{"formula": "UNi3Pt2", "sg": "Imm2", "xc": "hybrid DFT (HSE06)", "remark": "doubtful: it includes the strain energy of another functional's geometry", "formation energy per atom [eV atom⁻¹]": -0.36}
{"formula": "Nb2MoSi", "sg": "P42/mmc", "xc": "rev-vdW-DF2", "remark": "doubtful: it includes the strain energy of another functional's geometry", "formation energy per atom [eV atom⁻¹]": -0.37}
{"formula": "AlNbO₇Sc₂", "sg": "Cm, #8", "case": "point defect Nb_{Sc}×, 33-atom cell", "xc": "DFT (PBEsol)", "total spin moment m_s of the cell [μB]": 2, "maximum site-projected spin moment [μB]": 0.793}
{"formula": "CrGa₃Rh₄", "sg": "R3̄m, #166", "case": "point defect Ga_{Rh}× (8-fold site), 32-atom cell", "xc": "DFT (r2SCAN)", "mean outward relaxation of the nearest neighbours around the defect [Å]": 0.025, "maximum displacement of a host atom from its unrelaxed position [Å]": 0.155}
{"formula": "AgVO3", "sg": "P1", "case": "Zn substituting for Ag (site 2 of 4), 1 in 8", "xc": "DFT (PBEsol)", "remark": "doubtful: it relaxed to a cell whose proportions differ from the given one's by over 8%", "ΔE_sub [eV]": -1.06}
{"formula": "Ni₂RhZn₃", "sg": "P4/mmm, #123", "xc": "MACE-MPA-0 (machine-learned potential)", "cell volume per atom [A^3/atom]": 12.7}
{"formula": "MgZrRuRh", "sg": "P4mm", "case": "Li substituting for Mg, 1 in 8", "xc": "hybrid DFT (HSE06)", "electronic DOS in a window of about ±0.4 eV centered on the Fermi energy [states/eV per atom]": 0.347}
{"formula": "Ca2RhPt3Si4", "sg": "P-4m2", "case": "neutral Si vacancy (site 1 of 3), 40-atom cell", "xc": "hybrid DFT (HSE06)", "electronic DOS in a window of about ±0.4 eV centered on the Fermi energy [states/eV per atom]": 0.322}
{"formula": "B₆Tb(111) slab", "sg": "Pm3̄m, #221", "case": "9.4 Å film", "xc": "optPBE-vdW", "remark": "doubtful: it includes the strain energy of another functional's geometry", "E_surf [J/m²]": 1.55}
{"formula": "GeO₄Ti(001) slab", "sg": "P2₁/c, #14", "case": "9.8 Å film", "xc": "PBEsol+U", "CBM depth below vacuum [eV]": 4.33}
{"formula": "ordered Cd₀.₈Zn₀.₂Se₀.₄S₀.₆", "sg": "P1, #1", "xc": "hybrid DFT (HSE06)", "computed band-gap energy [eV]": 1.96}
{"formula": "La₂RhSn₄", "sg": "Amm2, #38", "xc": "DFT (r2SCAN)", "lowest zone-centre optic mode frequency (negative when imaginary) [cm^-1]": 42.71}
{"formula": "AsB₄NP₂(010) slab", "sg": "Cm, #8", "case": "7.6 Å film", "xc": "DFT (r2SCAN)", "computed smallest valence-to-conduction band gap at the same k-point [eV]": 1.298}
{"formula": "U4B3C5", "sg": "Pmm2", "xc": "hybrid DFT (HSE06)", "electronic DOS in a window of about ±0.4 eV centered on the Fermi energy [states/eV per atom]": 0.659}
{"formula": "Y3Bi2S", "sg": "P-3m1", "case": "P substituting for Bi, 1 in 8", "xc": "AM05", "electronic DOS in a window of about ±0.4 eV centered on the Fermi energy [states/eV per atom]": 0.329}
{"formula": "MnNi₅(010) slab", "sg": "Cmmm, #65", "case": "5.2 Å film", "xc": "DFT (PBEsol)", "work function [eV]": 4.84}
{"formula": "Y2Pd5Ag", "sg": "I4/mmm", "case": "neutral Y-on-Pd antisite (next to 8 Pd and 4 Y), 32-atom cell", "xc": "DFT (PBEsol)", "electronic DOS in a window of about ±0.4 eV centered on the Fermi energy [states/eV per atom]": 0.279}
{"formula": "Nb₃W(0001) slab", "sg": "R3̄m, #166", "case": "5.6 Å film", "xc": "DFT (r2SCAN)", "remark": "doubtful", "electronic DOS in a window of about ±0.2 eV centered on the Fermi energy [states/eV per atom]": 0.923}
{"formula": "CIn₂Y₆", "sg": "Fm3̄m, #225", "xc": "DFT (PBEsol)", "electronic DOS in a window of about ±0.4 eV centered on the Fermi energy [states/eV per atom]": 0.656}
{"formula": "MoTa₉", "sg": "C2/m, #12", "xc": "MACE-MPA-0 (machine-learned potential)", "Θ_D (elastic) [K]": 206.1}
{"formula": "Hf2NbPd9", "sg": "P4/mmm", "case": "neutral Hf vacancy, 24-atom cell", "xc": "DFT (PBEsol)", "electronic DOS in a window of about ±0.4 eV centered on the Fermi energy [states/eV per atom]": 0.303}
{"formula": "ordered Sr₀.₅Ca₀.₅I₂", "sg": "P2/m, #10", "case": "free-standing 2D crystal, 1 layer", "xc": "rVV10", "remark": "doubtful", "average electron effective mass [m_e]": 0.59}
{"formula": "ordered Ba₀.₇₅Ca₀.₂₅Te", "sg": "P2/c, #13", "case": "point defect Arᵢ×, 32-atom cell, from the pure elements", "xc": "DFT (PBEsol)", "E_f [eV]": 2.00}
{"formula": "GeMo₃Nb₃Sn", "sg": "R3, #146", "case": "point defect Ge_{Sn}×, 32-atom cell", "xc": "DFT (PBEsol)", "electronic DOS in a window of about ±0.4 eV centered on the Fermi energy [states/eV per atom]": 0.477}
{"formula": "AlCaCuZn", "sg": "R3m, #160", "xc": "DFT (r2SCAN)", "electronic DOS in a window of about ±0.2 eV centered on the Fermi energy [states/eV per atom]": 0.387, "mean Fermi speed [10⁵ m/s]": 7.122}
{"formula": "Al₅As₆In", "sg": "C2, #5", "case": "point defect Cd_{In}, 1 in 4", "xc": "DFT (r2SCAN)", "computed widest band gap in the vicinity of the Fermi level [eV]": 1.714, "computed electronic gap between occupied and empty levels [eV]": 0.000}
{"formula": "AgGaLaSc", "case": "(110)-oriented slab, about 13 Å thick, with Sn for the outermost Ga", "xc": "MS-PBEl", "work function [eV]": 3.07}
{"formula": "CGe₄Si₄Sn", "sg": "I4̄m2, #119", "xc": "DFT (PBEsol)", "a-axis lattice constant [Å]": 3.799, "c-axis length [Å]": 27.45}
{"formula": "Au₅Sc(010) slab", "sg": "C2/m, #12", "case": "8.1 Å film", "xc": "hybrid DFT (HSE06)", "electronic DOS in a window of about ±0.2 eV centered on the Fermi energy [states/eV per atom]": 0.353}
{"formula": "ordered Ba₀.₅Sr₀.₅CdHg", "sg": "Imm2, #44", "xc": "DFT (PBEsol)", "formation energy per atom [eV atom⁻¹]": -0.39}
{"formula": "AuBr₄Cl₂CuRb₂(100) slab", "sg": "I4/mmm, #139", "case": "14.8 Å film", "xc": "HISS", "CBM depth below vacuum [eV]": 5.47}
{"formula": "Pd₅Sn", "sg": "Cmmm, #65", "xc": "r2SCAN+SOC", "electronic DOS in a window of about ±0.2 eV centered on the Fermi energy [states/eV per atom]": 0.565}